Calculated properties

GeTa13Mo7Se39 (Pm) was studied in r2SCAN meta-GGA, where its net moment equals 0.00 μB/atom.
Within r²SCANh, TlBa24N8F23 (Cm) (remark: the magnetic order is undecided) is found to have a net moment of 0.04 μB/atom.
In₄Mg₁₉Ba₆ (F4̄3m) was studied in r2SCAN meta-GGA, where its net moment equals 0.03 μB/atom.
Within r²SCAN+rVV10, SnBa₃Si₃Se (Pnma) is found to have a net moment of 0.00 μB/atom.
Within r²SCAN+U, V₂ThO₇ (Pmmn) is found to have a net moment of 0.00 μB/atom.
Within r2SCAN meta-GGA, B₅O₃N₃ (P6̄2m) is found to have a net moment of 0.00 μB/atom.
β-Zn₂BaAs₂ (I4/mmm) was studied in r²SCANh, where its net moment equals 0.00 μB/atom.
MgBe3Te4 (I-42m) was studied in r²SCAN+rVV10, where its net moment equals 0.00 μB/atom.
Within r²SCAN+rVV10, Nb₃AsS₃ (P6₃/m) is found to have a net moment of 0.00 μB/atom.
Within r2SCAN meta-GGA, HgSrS₂ (Pnnm) is found to have a net moment of 0.00 μB/atom.
CeOsSi (P4/nmm) was studied in r2SCAN meta-GGA (remark: the magnetic order is undecided), where its net moment equals 0.00 μB/atom.
Within r²SCAN+U, MoTeO₆ (P2₁/c) is found to have a net moment of 0.00 μB/atom.
SnHgAg₂Te₄ (I4̄2m) was studied in r²SCAN+rVV10, where its net moment equals 0.00 μB/atom.
Within r2SCAN meta-GGA, Pt₅SrP₃ (Cmcm) is found to have a net moment of 0.00 μB/atom.
ThRh2As (P21/c) was studied in r²SCAN+rVV10, where its net moment equals 0.00 μB/atom.
Within r2SCAN meta-GGA, Sc3HfN (P-3m1) is found to have a net moment of 0.00 μB/atom.
Within r2SCAN meta-GGA, Mo₄Cu₅O₁₂ (C2/m) (remark: the magnetic order is undecided) is found to have a net moment of 0.14 μB/atom.
Ga₆Mn (P2₁/m) was studied in r2SCAN meta-GGA, where its net moment equals 0.00 μB/atom.
Ba₃CaP₈F₄₈ (Fmm2) was studied in HSE06+D3, where its net moment equals 0.00 μB/atom.
CsLaO2 (R-3m) was studied in r2SCAN meta-GGA, where its net moment equals 0.00 μB/atom.
BiMg3Al5Te9 (P1) was studied in r2SCAN meta-GGA, where its net moment equals 0.00 μB/atom.
Within r²SCAN+rVV10, HgLiI₃ (I4̄) is found to have a net moment of 0.00 μB/atom.
BiNa₃Te₃ (P2₁3) was studied in r²SCAN+rVV10, where its net moment equals 0.00 μB/atom.
Within r2SCAN meta-GGA, Pt₃Mg₂La (P6/mmm) is found to have a net moment of 0.00 μB/atom.